CsLaGeTe4 (space group P21) by r²SCAN+rVV10 => largest principal effective mass of holes 5.68 m_0, density of states effective mass of holes m_dh 1.22 m_0, splitting between the top two valence bands at the VBM 0.14 eV, smallest separation ΔE_min to the next band for near-edge hole states 0.05 eV
NiPdBe2 (space group Fm-3m) by r²SCAN => r2SCAN electron-phonon resistivity at 300 K in the lowest-resistivity direction 9.20 uOhm cm, r2SCAN electrical resistivity anisotropy ratio (max/min) 1, Ziman resistivity ρ_e-ph at T = 77 K (r²SCAN) 1.03 uOhm cm, phonon-limited (1/ρ)(dρ/dT) at T = 300 K 0.42 % per K, Drude mean free time of electrons at 300 K from the r2SCAN functional 11.8 fs, Drude plasma frequency calculated with r2SCAN 6.71 eV
trilithium hexafluoroaluminate (space group C2/m) by r²SCAN => calculated band gap E_g 9.28 eV
Na3ScAl2F12 (space group C2) by r²SCAN => ε_inf 1.80, frequency of the lowest-lying optical mode 53 cm⁻¹, top of the phonon spectrum at Γ with the LO–TO correction applied 760 cm⁻¹, inverse effective dielectric constant (1/ε_∞ − 1/ε_0) 0.434